Calculated properties

r²SCAN+rVV10 predicts that wz-AlN:Ca,Zr with 16.7% Ca and 16.7% Zr as percentages of all cation sites ((0001) film, biaxial strain ε = -2%, one Al32Ca8Zr8N48 quasirandom cell, lowest-lying unconstrained +P to −P path found, 48 f.u.) (remark: not checked against measurements) has a transition-state energy for polarization switching, relative to the initial polar state of 37.6 meV per formula unit.
CCSD(T)//ωB97X-D3(BJ) gives the gas-phase dissociative ionization e⁻ + Sc(NHMe)3 → Sc(NHMe)2 + NHMe⁺ (rearranged) + 2 e⁻ (remark: not checked against measurements) a thermochemical onset at 0 K of 10.05 eV.
HSE06 on r²SCAN geometries gives an O atom (bonded to 3 In; 3.52 Å from the defect) at interstitial H (charge -1; as a hydroxyl; nearest metals Zn at 2.5 Å, In at 2.6 Å, In at 2.8 Å, Zn at 2.8 Å and In at 3.5 Å) in amorphous ternary oxide containing indium and zinc in a mole ratio of 1 to 1 (remark: such values missed their lab check; a learned potential made the glass; it may ionize in a larger cell; metals trap two of the electrons, and in HSE06 such forms are almost never as stable as charge +1; includes a lasting rearrangement of the glass) a nuclear quadrupole coupling constant C_Q of ¹⁷O of 6.14 MHz.
ωB97M-V/SMD//B3LYP-D4 gives the aqueous cleavage of the Hf-O bond of Hf(OH)3-OHf(OH)3 (a cluster model of HfO2) by NH2OH (by its O) (3 further explicit waters, etchant at 1 mol/L, a path on which the metal first binds the new group) (remark: this method missed its lab check; includes the metal's uptake of water; the metal may hold too few waters; forms with a further bridge, which can be much lower, were left out) a ΔE_elec of TS1 (Hf-O formation) vs. separated reactants of -147.1 kJ mol⁻¹, an INT electronic energy vs. separated reactants (non-water ligand added to metal, target bond unbroken) of -198.6 kJ mol⁻¹ and an electronic energy of TS2 (Hf-O bond cleavage) relative to the separated reactants of -137.3 kJ mol⁻¹.
r²SCAN on r²SCAN+rVV10 geometries gives a surface Ga atom (bonded to 3 O, and to Cl of the adsorbate; 0.2 Å below the adsorbate-free surface's top heavy atom; one of 2 alike) beside reacted BCl3 (split into BCl2 (on Ga and O) and Cl (on Ga)) on pristine β-Ga2O3(010) (surface concentration Γ = 0.73 nm⁻²) (remark: the surface is metastable, as it has a lower form; other products may be lower) a ground-state partial charge on Ga from Bader analysis of 1.83 e, a final-state Bader charge of Ga, including the core-hole charge of 2.19 e and a CLS_max − CLS_min for Ga 2p3/2 over like atoms (initial state) of 0.06 eV.
r2SCAN gives C on O's site next to La on Hf's site in monoclinic HfO2 (space group P21/c) (charge -1, at a 4-fold site of O, C1 symmetry, local vibrational mode: the only one, an asymmetric Hf-C-Hf stretch) (remark: its lab check passed, but had no case like this) a harmonic vibrational frequency of 886 cm⁻¹ and a harmonic vibrational wavenumber after ¹²C → ¹³C isotopic substitution of the defect's C of 857 cm⁻¹.
HSEsol predicts that Ca on Ga's site next to Ge on Ga's site in wurtzite GaN (space group P63mc) (in its lowest form at each charge) (remark: not checked against measurements) has a lowest eigenvalue of the elastic dipole tensor in charge state +1, with the Fermi level at the VBM (positive for lattice expansion) of 9.0 eV, an intermediate principal component of the defect elastic dipole in charge state +1, Fermi energy at the valence-band maximum, positive for a defect that expands the host of 14.5 eV and a maximum eigenvalue of the elastic dipole tensor Pij for q = +1 and EF = E_VBM (positive = expansive) of 14.8 eV.
HSE06-D3(BJ) on r²SCAN+rVV10 geometries gives monolayer boron phosphide on a polar monolayer of CuInP2Se6 (2×2 on 1×1 cells, the polar layer strained to fit, as the polar layer's dipole switches from away from boron phosphide to toward it) (remark: not checked against measurements) an electrostatic potential step change, top minus bottom vacuum of 0.747 V.
PBE0-D3(BJ)/SMD//B3LYP-D4 gives the aqueous cleavage of the Si-N bond of Si(OH)3-NHSiH3 (a cluster model of silicon nitride) by F⁻ (4 further explicit waters, etchant at 1 mol/L, associative path) (remark: this method missed its lab check; the change with temperature is unreliable; ωB97M-V's Si-N barriers are far below those from measured etch rates) a log10 of the per-bond transition state theory rate in s⁻¹ at 80 °C in 1 M etchant of 2.9.
HSE06 gives a substitutional hafnium impurity at the indium site in ordered In0.25Al0.75As (space group P-43m) (ordered alloy, chemical potentials referenced to the elemental phases) (remark: a hybrid suits this metal reservoir poorly; not checked against measurements) a defect formation energy with EF halfway between the VBM and CBM of 0.38 eV, a preferred defect charge q with the electron chemical potential at mid-gap of 1 e, a formation energy at the VBM for charge state +1 of -0.69 eV and a formation energy at the VBM for charge state 0 of 0.98 eV.
r²SCAN+rVV10//rev-vdW-DF2 gives the loss of one O atom from adsorbed HCHO to the Mo(110) surface, leaving CH2* and O*, at a (CH3)3CN precoverage of 2.9 per nm² (periodic surface cell of 1.75 square nanometres) (remark: the same calculation in rev-vdW-DF2 missed its lab check on clean surfaces' barriers) an activation barrier relative to the adsorbed reactant of 0.47 eV and a reverse activation energy relative to the separately adsorbed products of 2.34 eV.
optB88-vdW//rev-vdW-DF2 predicts that Al(CH3)3 on Al/Rh(111) at an Al precoverage of 11.9 atoms/nm² (periodic surface cell of 1.01 square nanometres) (remark: the same calculation in rev-vdW-DF2 missed its lab check on clean surfaces; an adsorbed state may be short-lived; the search may have missed a lower arrangement of the layer) has an adsorption energy, with more negative values meaning stronger binding of -0.67 eV.
transition-state theory on r²SCAN+rVV10 predicts that the etch step *WO + *Cl → WOCl(g) (the W is an adatom, and takes Cl from the terrace) on W(110) with a terrace Cl coverage of 0.9 nm⁻² (in-plane supercell area: 1.13 nm2) (remark: not checked against measurements; a higher saddle may lie on the way; the products lie above the transition state; the saddle may be that of another motion) has a log10(k/s⁻¹) for barrier crossing at 25 °C of 8.9, a log10(k/s⁻¹) for barrier crossing at 250 °C of 10.6 and a log10(k/s⁻¹) for barrier crossing at 600 °C of 11.5.
PBEsol gives the band of the bend of CH bonded to two C and Ru (the 7th highest in wavenumber of 7 such; one mode per cell) at the reacting site after the step C5H5* → C5H4* + H* (earlier: Cp is adsorbed alone) on bare (0001)-oriented Ru (slab model with a cell area of 1.0 nm²) (remark: such values missed their lab check in r2SCAN+rVV10; the product may have lower forms) a harmonic frequency of 684 cm⁻¹.
binary-encounter-Bethe (BEB) theory on G0W0 levels//ωB97X-D3(BJ) gives gaseous AlCl2Br (name: bromodichloroaluminium) (remark: not checked against measurements) a total electron impact ionisation cross-section at 12 eV of 0.0993 Å², a total electron impact ionisation cross-section at 15 eV of 1.85 Å², a total electron impact ionisation cross-section at 20 eV of 5.37 Å², a total electron impact ionisation cross-section at 30 eV of 9.74 Å², a total electron impact ionisation cross-section at 50 eV of 12.9 Å² and a total electron impact ionisation cross-section at 70 eV of 13.2 Å².
collision-limit rate theory on r²SCAN-D4//ωB97X-D3(BJ) predicts that the gas-phase protolysis Rh(hfac)(CO)2 + CH3OH → Rh(CH3O)(CO)2 + Hhfac (Hhfac: hexafluoroacetylacetone (enol), hfac: hexafluoroacetylacetonate) (remark: the same calculation in ωB97M-V missed its lab check on rates; no saddle was found, and the real rate may be far lower) has an upper bound on log10(k∞/cm³ molecule⁻¹ s⁻¹) at 100 °C of -28.5, an upper bound on log10(k∞/cm³ molecule⁻¹ s⁻¹) at 200 °C of -23.9, an upper bound on log10(k∞/cm³ molecule⁻¹ s⁻¹) at 300 °C of -21.0 and an upper bound on log10(k∞/cm³ molecule⁻¹ s⁻¹) at 400 °C of -18.9.
HSE06 on r²SCAN geometries predicts that an O atom (bonded to 1 In and 3 Zn at 1.96 to 2.12 Å) (the lower in coupling of 2 such) in amorphous In-Zn oxide (In:Zn = 2:1) (defect-free, quenched sample 7) (remark: such values missed their lab check; a learned potential made the glass) has a nuclear quadrupole coupling constant C_Q of ¹⁷O of -3.25 MHz.
r2SCAN predicts that CdS (cadmium sulfide) (space group P6_3mc) (WZ, [2-1-10] tension, other σij = 0) has a stored elastic energy at 15% elongation of 68.0 meV atom⁻¹, a stored elastic energy at 15.6% elongation of 72.7 meV atom⁻¹, a stored elastic energy at 16.2% elongation of 77.6 meV atom⁻¹, a stored elastic energy at 17.5% elongation of 87.4 meV atom⁻¹, a stored elastic energy at 19.1% elongation of 99.7 meV atom⁻¹ and a stored elastic energy at 19.5% elongation of 103.3 meV atom⁻¹.
r2SCAN gives diffusion of the pair of substitutional As and a vacancy on Si sites along the (112)[1-10] symmetric tilt grain boundary in C11b WSi2 (remark: not checked against measurements) an energy barrier to migration along [1-10] of 2.02 eV, an energy barrier to migration along [11-1] of 2.82 eV, a lowest activation energy for migration along the boundary minus that in the bulk of 1.02 eV and a migration barrier in the easiest direction minus the bulk's, plus the segregation energy of -0.81 eV.
PBEsol on HSE06 geometries predicts that the lanthanum-yttrium pair (La(Al)–Y(Al)) in alpha-alumina (charge +2, spin 1, about C1 symmetry, nucleus: O with 3 Al at 1.87 to 2.01 Å and 1 O at 2.11 Å, with the most spin) has a ¹⁷O isotropic hyperfine coupling constant of -16.4 MHz, a ¹⁷O dipolar hyperfine coupling T (A∥ = a_iso + 2T) of -35.4 MHz, a ¹⁷O nuclear quadrupole coupling e²Qq/h of -6.34 MHz and a Voronoi spin population of the atom of 0.441 electrons.
collision-limit rate theory on r²SCAN-D4//ωB97X-D3(BJ) gives the gas-phase protolysis RhCl3 + CH3CH(CH3)OH → Rh(CH3CH(CH3)O)Cl2 + HCl (remark: the same calculation in ωB97M-V missed its lab check on rates; no saddle was found, and the real rate may be far lower; a ground state's spin is unsure) an upper bound on log10(k∞/cm³ molecule⁻¹ s⁻¹) at 100 °C of -10.0, an upper bound on log10(k∞/cm³ molecule⁻¹ s⁻¹) at 200 °C of -10.2, an upper bound on log10(k∞/cm³ molecule⁻¹ s⁻¹) at 300 °C of -10.3 and an upper bound on log10(k∞/cm³ molecule⁻¹ s⁻¹) at 400 °C of -10.4.
HSE06 gives Ga on Zr's site in monoclinic ZrO2 (space group P21/c) (charge +1, spin 1, about C1 symmetry, nucleus: Zr with 7 O at 2.06 to 2.27 Å, 3.72 Å from the atom with the most spin) (remark: a lower, rearranged state exists; the isotropic part is numerically unsure by about 3 MHz; the isotropic part lacks core polarization) a ⁹¹Zr isotropic hyperfine coupling constant of 6.90 MHz.
transition-state theory on r²SCAN+rVV10 predicts that the reaction O-SiH2(NHtBu)* + NH3 → O-SiH(NH2)(NHtBu)* + H2 (co-reactant's ligand exchange; following O-H* + SiH2(NHtBu)2 → O-SiH2(NHtBu)* + tBuNH2; the grafted Si is bonded to one O of the surface) on (101) surface of α-cristobalite SiO2 with 4.9 Q³ silanols per nm² (computational cell spanning 1.63 nm^2) (remark: this method missed its lab check on barriers; a higher saddle may lie on the way) has a log10 surface reaction rate constant (s⁻¹, from the adsorbed state, 300 °C) of -1.4 and a log10 surface reaction rate constant (s⁻¹, from the adsorbed state, 400 °C) of 0.4.
rev-vdW-DF2 predicts that the AbA–BcB stacking of bilayer WSSe with its S-W-Se sheets in S-to-S contact (+2% in-plane biaxial strain, sites labeled bottom to top, uppercase for anions and lowercase for cations) (remark: not checked against measurements) has a computed electronic band gap of 0.76 eV.
r²SCAN+rVV10 predicts that Hf0.5Zr0.5O2:Gd,Si (P21/c monoclinic), Gd on 6.25% and Si on 3.12% of cation sites, compensating vacancies on 1.56% of O sites (relaxed lattice parameters and positions (zero stress), one Zr15Hf14Gd2SiO63 SQS, no configurational averaging) has a mass per unit volume of 7.691 g/cm³ and an effective frequency of the polar phonons of 341 cm⁻¹.
r2SCAN predicts that an O atom (bonded to 2 In and 2 Ga; 2.72 Å from the defect) at an O vacancy holding two H (charge 0; as two H on metals; the missing O was bonded to 2 In, 1 Ga and 1 Zn; nearest metals Zn at 1.7 Å, Ga at 2.0 Å, In at 2.8 Å, In at 2.8 Å and In at 3.2 Å) in a-In–Ga–Zn–O with cation ratio In:Ga:Zn = 3:2:1 (remark: not checked against measurements; a learned potential made the glass; includes a lasting rearrangement of the glass; with the core hole its sign may differ) has an initial-state contribution to the O 1s binding energy shift from the average over O atoms in the defect-free film of 0.47 eV and a change in the atom's initial-state O 1s binding energy on introducing the defect of 0.08 eV.
DD-PBE0 on HSE06 geometries gives C on O's site next to Ga on In's site in bixbyite In2O3 (space group Ia-3) (charge +3, spin 1/2, on the In site with 6 O at a mean 2.19 Å, about C1 symmetry, nucleus: Ga with 3 O at 1.85 to 1.86 Å and 1 C at 1.91 Å, part of the defect, 3.31 Å from the atom with the most spin) (remark: probably depends on the cell's size; the isotropic part lacks core polarization) an isotropic hyperfine parameter a(⁶⁹Ga) of 6.18 MHz and a dipolar hyperfine coupling T(⁶⁹Ga) (A∥ = A_iso + 2T) of 4.73 MHz.
r²SCAN+rVV10 on rescaled r²SCAN geometries gives helium at an interstitial site in Mo3Si (trimolybdenum silicide) (space group Pm-3n) (p(He) = 1 bar, compound formation neglected) (remark: not checked against measurements) a base-10 logarithm of the solid solubility of helium at 100 °C in atoms per matrix atom of -82.8, a base-10 logarithm of the solid solubility of helium at 400 °C in atoms per matrix atom of -48.7 and a base-10 logarithm of the solid solubility of helium at 800 °C in atoms per matrix atom of -32.8.
RPBE predicts that an O vacancy near the HfO2/SiO2/Si0.75Ge0.25(001) interface (Si0.75Ge0.25 strained to Si) (0.3 Å into the Si0.75Ge0.25 from interface 1, the upper (001) face of Si0.75Ge0.25 against SiO2, total charge 0, reaction: Si-Si + H2S → Si-SH + H-Si) (remark: one path at one site in one model; an end point may not be fully relaxed; not checked against measurements) has an energy of the initial state with respect to the neutral site plus free H2S of -0.22 eV.
PBEsol on HSE06 geometries gives the boron-vacancy pair (B(Mg)–V(Mg)) in MgO (magnesium oxide) (space group Fm-3m) (charge 0, spin 1/2, about Cs symmetry, nucleus: Mg with 6 O at 2.00 to 2.23 Å, 2.23 Å from the atom with the most spin) (remark: HSE06, which gave the structure, may spread the hole too far; the isotropic part lacks core polarization) a ²⁵Mg isotropic hyperfine coupling constant of 2.78 MHz and an anisotropic ²⁵Mg hyperfine coupling constant b (A∥ = a + 2b) of -0.43 MHz.
PBE0-D3(BJ)//ωB97X-D3(BJ) gives the gas-phase dissociation Y(NH2)(OEt)2 → Y(OEt)2 + NH2 (remark: not checked against measurements) a BDE(0 K) of 3.85 eV.
HSE06 predicts that an O vacancy with added N near the interface of amorphous Al2O3 on ZnO(11-20) (z = 0.5 Å into ZnO, with z = 0 at interface 1) (remark: one site in one model; includes a wider rearrangement of the stack; this method missed its lab check) has an energy of the +3/-1 transition level relative to the valence-band edge of ZnO of 1.21 eV.